formula & symmetry & system & method & lowest optical phonon at the zone centre (negative if imaginary) [cm⁻¹] \\
\hline
hexagonal AuPSr & #194 & with the lattice vectors of SrAuAs & PET-OMat-S (machine-learned potential) & 42.79 \\